First-principles data

LiCe3S4 [Pm-3m]; DFT-r2SCAN; average QTAIM atomic volume of Li: 4.3 Å3; average QTAIM atomic volume of Ce: 21.0 Å3; average QTAIM atomic volume of S: 30.7 Å3
orthorhombic Zr₆CrRu₅ [Immm]; DFT-r2SCAN; average QTAIM atomic volume of Zr: 13.5 Å3; average QTAIM atomic volume of Cr: 16.6 Å3; average QTAIM atomic volume of Ru: 22.3 Å3